{"compound": "gas-phase dissociation Et2S → CH3CH2S + C2H5", "system": "parent molecule: diethyl sulfide", "method": "ωB97M-V//ωB97X-D3(BJ)", "remark": "not checked against measurements", "BDE at 0 K [eV]": 3.04}
{"compound": "perovskite cell of 8 SrTiO₃ units with 1 of its titanium atoms replaced by germanium", "system": "R3̄, fully optimized at zero pressure, pseudocubic axes ordered a ≤ b ≤ c, single-domain fixed-cell response at 0 K", "method": "DFT (LDA)", "remark": "the same calculation in r2SCAN+rVV10 missed its lab check; functionals disagree on whether it's polar; its symmetry isn't settled; omits the quantum motion that keeps real SrTiO3 non-polar", "effective k value along c over ±1 MV/cm": 153, "induced polarization along c at 1 MV/cm [μC cm⁻²]": 13.44, "energy storage density at 1 MV/cm along c [J/cm³]": 5.48}
{"compound": "reconstructed, initially clean β-Ga₂O₃(010) surface with 14.6 adsorbed H atoms per nm²", "system": "in-plane supercell area: 1.37 nm2", "method": "rev-vdW-DF2//r2SCAN+rVV10", "remark": "a rebuilt layer, which a real surface needn't reach", "vacuum level shift relative to the unmodified surface, referenced to the electrostatic potential deep in the slab [eV]": -1.90}
{"compound": "bare buckled-dimer Si(100), p(2×2) cell, following fluorine adsorption to 5.1 × 10¹⁴ cm⁻²", "system": "in-plane supercell area: 1.18 nm2", "method": "r2SCAN+rVV10", "remark": "from a provisional projection", "baseline mean ICOHP per surviving Si–Si back bond, prior to modification, surface Si that goes on to bond 1 added F [eV]": -5.59, "bond-averaged ICOHP for intact back bonds from surface Si with 1 added F to neighboring Si, after modification [eV]": -5.49}
{"compound": "Si(OH)₃-OB(OH)₂ + H₃O⁺ acid hydrolysis reaction in water (Si-O cleavage, borosilicate glass cluster model)", "system": "with 3 extra explicit water molecules and 1 M etchant, via an associative route", "method": "r2SCAN-D4/SMD//B3LYP-D4", "remark": "this method missed its lab check; the change with temperature is unreliable; probably too high, as the hydronium must stay beside the bond", "log₁₀(k_TST/s⁻¹) per bond (80 °C, [etchant] = 1 M)": -0.1, "log₁₀(k_TST/s⁻¹) per bond (160 °C, [etchant] = 1 M)": 0.4}
{"compound": "HiPr-amd adsorbed on Al-terminated θ-CuAl2(001)", "system": "HiPr-amd: N,N'-diisopropylacetamidine", "method": "rev-vdW-DF2", "remark": "this method missed its lab check on binding energies", "ΔG_ads (harmonic approximation, 200 °C, 10 Pa) [eV]": -0.20, "ΔG_ads (harmonic approximation, 300 °C, 10 Pa) [eV]": 0.15, "ΔG_ads (harmonic approximation, 400 °C, 10 Pa) [eV]": 0.48}
{"compound": "carbon (C)", "space_group": "Fd3̄m", "system": "substitutional Ni, most favourable atomic arrangement for each defect charge", "method": "DFT-r2SCAN", "triply degenerate eigenvalue of the elastic dipole tensor (q = -1, EF = Ev, > 0 for dilatation of the crystal) [eV]": 25.2}
{"compound": "bare palladium (111) facet", "system": "etch step CCl4(g) → CCl3 (on 2 Pd) + Cl (on 3 Pd), where the CCl3 is held only through its Cl, with no bond from its C to the surface (CCl4 breaking its C-Cl bond), in-plane supercell area: 1.05 nm2", "method": "r2SCAN+rVV10", "remark": "not checked against measurements; a barrierless path may exist; a far lower form of the product probably exists; r2SCAN+rVV10's magnetism here may be an artefact", "reverse reaction barrier [eV]": 0.44}
{"compound": "neutral Ne atom interacting with a neutral Bi atom in vacuum", "system": "lowest state found, impact parameter b = 0, vs. Ecm", "method": "scalar-relativistic CCSD(T)", "remark": "not checked against measurements", "internuclear separation at closest approach for E = 300 eV [angstrom]": 0.777, "internuclear separation at closest approach for E = 1000 eV [angstrom]": 0.543, "internuclear separation at closest approach for E = 3000 eV [angstrom]": 0.3711}
{"compound": "Si dangling bond with two Si and one O back bonds near the interface of Si(001) with a HfO₂/SiO₂ stack", "system": "0.6 Å into the Si from interface 1, the upper (001) face of Si against SiO2, total charge 0, reaction: Si• + HCl → Si-Cl + H", "method": "LC-ωPBE", "remark": "one path at one site in one model; the released atom ends up bonded, not free; not checked against measurements", "initial-state energy relative to the isolated neutral dangling bond and gas-phase HCl [eV]": 0.77, "ETS − E(DB⁰) − E(HCl, gas) [eV]": 1.46, "reaction energy from isolated reactants to isolated products [eV]": 0.58}
{"compound": "TS of the protolysis ZrF₄(g) + HI(g) → ZrF₃I(g) + HF(g)", "system": "singlet reaction channel", "method": "ωB97X-D3(BJ)", "bond-breaking Zr···F distance [angstrom]": 2.08, "MBO of the breaking Zr–F bond": 0.53, "bond-breaking H···I distance [angstrom]": 1.80, "MBO of the breaking H–I bond": 0.62, "r_Zr–I (forming bond) [angstrom]": 3.00, "forming-bond Zr-I Mayer BO": 0.47}
{"compound": "pristine monoclinic HfO₂(001)", "system": "etch step CF3I(g) → CF3 (on 1 O) + I (on 2 Hf) (CF3I breaking its C-I bond), in-plane supercell area: 1.06 nm2", "method": "r2SCAN+rVV10", "remark": "the surface is metastable, as it has a lower form", "net Bader charge on the reacting Hf atom at the saddle point [e]": 2.66, "net Bader charge on the reacting O atom at the saddle point [e]": -1.15, "net Bader charge on the reacting C atom at the saddle point [e]": 1.91, "net Bader charge on the reacting I atom at the saddle point [e]": -0.17}
{"compound": "tantalum carbide (TaC)", "space_group": "Fm3̄m", "system": "bound B–vacancy pair, with the vacancy on the Ta site,, B coordinated by 3 C", "method": "RPBE on rescaled r2SCAN geometries", "remark": "not checked against measurements", "interstitial B–vacancy binding energy without zero-point correction (positive = attractive) [eV]": 3.08, "Eb(B–vacancy) for interstitial B (positive = bound, incl. r²SCAN ZPE) [eV]": 3.10}
{"compound": "gas-phase reaction Sn(OiPr)2 → Sn(OiPr) + OiPr", "method": "r2SCAN-D4//PBE0-D3(BJ)", "remark": "not checked against measurements", "bond dissociation enthalpy at 298 K [kJ/mol]": 334.8}
{"compound": "gas-phase reaction SnH3(NiPr2) → SnH4 + iPrN=CMe2", "method": "ωB97M(2)//PBE0-D3(BJ)", "remark": "not checked against measurements", "ΔH‡_298K for a single step [kJ/mol]": 243.1}
{"compound": "gaseous AlFBr⁻", "system": "anion of: bromofluoroaluminium", "method": "ωB97M-V//ωB97X-D3(BJ)", "spin multiplicity of the lowest electronic state": 1}
{"compound": "titanium carbide (TiC)", "space_group": "Fm3̄m", "system": "interstitial Ag atom", "method": "PBEsol on r2SCAN geometries", "remark": "not checked against measurements; it pushes an atom of C off its site", "solution energy of Ag relative to bulk Ag [eV]": 7.52}
{"compound": "Ni5Al3", "space_group": "Cmmm", "method": "r2SCAN+rVV10//rev-vdW-DF2", "remark": "not checked against measurements", "formation free energy at 200 °C including harmonic vibrational contributions [eV atom⁻¹]": -0.540, "formation free energy at 300 °C including harmonic vibrational contributions [eV atom⁻¹]": -0.538, "formation free energy at 400 °C including harmonic vibrational contributions [eV atom⁻¹]": -0.536}
{"compound": "GaAl₇N₈", "space_group": "Cm", "system": "substitutional Ru on the Al site, chemically ordered alloy, 4b site, 4 N neighbors, mean bond length 1.89 Å", "method": "r2SCAN with HSE06 band edges", "zero-phonon line (ZPL) for hole capture at q = 0 [eV]": 2.88, "relaxation energy E_rel (hole capture, initial charge 0) [eV]": 0.72, "average phonon energy for hole capture in charge state 0 [meV]": 78, "lower bound on the Huang–Rhys factor S for hole capture in charge state 0": 9.2, "classical barrier for nonradiative hole capture in charge state 0 [eV]": 1.63, "full width at half maximum of the emission band at 300 K for hole capture at charge 0 [eV]": 0.58}
{"compound": "CF₄_ads on copper (111)", "method": "rev-vdW-DF2", "change in zero-point energy upon adsorption [eV]": 0.02, "adsorbate net charge from Bader charge analysis [e]": -0.04, "ΔΦ_ads at an area of 0.9 nm² per adsorbate [eV]": -0.08, "highest harmonic wavenumber of the adsorbate [1/cm]": 1190}
{"compound": "otherwise H-covered 4H-SiC(000-1) with bilayer steps", "system": "reaction SiH3* + H* → SiH2* + H2(g) (elimination from an adsorbed fragment; the group's H leaves with the other site's H, and its Si atom bonds to that site) at an atom of a step's edge and a top atom bonded to it (Si-SiH3 and C-H), 2.62 nm² cell", "method": "transition-state theory on RPBE//r2SCAN+rVV10", "remark": "not checked against measurements", "base-10 logarithm of the barrier-crossing rate constant in s⁻¹ at 1100 °C": 0.0, "base-10 logarithm of the barrier-crossing rate constant in s⁻¹ at 1350 °C": 2.0, "base-10 logarithm of the barrier-crossing rate constant in s⁻¹ at 1600 °C": 3.5}
{"compound": "a-InGaZnO₄ obtained at a quenching rate of 3 K ps⁻¹", "system": "H atom (of a hydroxyl; nearest O at 0.969 and 2.21 Å; its O has Zn at 2.02 Å (which has 4 O), In at 2.15 Å (6 O), In at 2.46 Å (6 O)) at interstitial H (charge +1; as a hydroxyl; nearest metals Zn at 2.4 Å, In at 2.6 Å, In at 2.7 Å, In at 2.8 Å and In at 2.8 Å)", "method": "LAK on r2SCAN geometries", "remark": "such values missed their lab check, which had only other elements; a learned potential made the glass", "²H C_Q [MHz]": 0.289, "asymmetry parameter of the nuclear quadrupole interaction": 0.04}
{"compound": "Ca-doped t-ZrO₂ (P42/nmc) with 3.12% cation substitution, 1.56% charge-compensating and 1.56% uncompensated O vacancies per O site", "system": "unstressed, disorder represented by a single Zr₃₁CaO₆₂ quasirandom cell", "method": "DFT-r2SCAN", "remark": "the same calculation in r2SCAN+rVV10 missed its lab check", "energy referenced to the polar Pca21 structure [meV per formula unit]": 15.5}
{"compound": "isolated slab with 8 metal-atom layers built from bulk ferroelectric Pca21 ZrO₂ in the (110) orientation", "system": "polar axis [001], H₂O-covered surfaces (4 H₂O/37 Å² each)", "method": "r2SCAN on r2SCAN+rVV10 geometries", "remark": "the same calculation in r2SCAN+rVV10 missed its lab check", "surface energy per unit area (mean of both faces, relative to the crystal and free H2O at 0 K) [J/m^2]": -0.66, "E_ads per H₂O on the clean slab (negative if exothermic) [eV]": -1.341}